NiAs-type aluminum phosphide, Mn incorporated on the Al sublattice, 1 in 18; LDA; DOS near EF (about ±0.4 eV): 0.218 states/eV per atom; electron spin polarization in an energy window around EF: -10.58 %; M_tot per cell: 2.919 μ_B; maximum site-projected spin moment: 2.906 μ_B